Calculated properties

ScNiSi<sub>2</sub> [Pnma] by r2SCAN => net magnetic moment 0.00 μB per atom